Simulation summary

We ran TASK on Al2GaInSb3As [#8] and found that its average electron effective mass is 0.07 m_0.

We ran MS1 on Al2GaInSb4 [#25] and found that its average electron effective mass is 0.13 m_0.